Simulation summary

Compound  Space group  System  Theory  Remark  Result
4H-SiC  P63mc  B at the C position neighboring B at the C position (B(C)–B(C)), 4H polytype, charge -1, spin 1/2, on the quasi-cubic site of C and the quasi-cubic site of C, about Cs symmetry, nucleus: C with 4 Si at 1.84 to 1.89 Å, 3.1 Å from the atom with the most spin  r2SCAN on HSE06 geometries  in a test radical the isotropic part was over 25% off the all-electron value  ¹³C Fermi contact term a 3.01 MHz; dipolar part of the ¹³C hyperfine interaction, (A∥ − A_iso)/2 2.10 MHz
cubic diamond (C)  -  H at an interstitial site (H(i)), charge 0, spin 1/2, about D3d symmetry, nucleus: C with 4 C at 1.48 to 1.55 Å, 1.48 Å from the atom with the most spin, mean of 6 alike  PBEsol on HSE06 geometries  -  ¹³C Fermi contact term a -10.3 MHz; dipolar part of the ¹³C hyperfine interaction, (A∥ − A_iso)/2 0.88 MHz; Voronoi atomic spin population ρ 0.001 electrons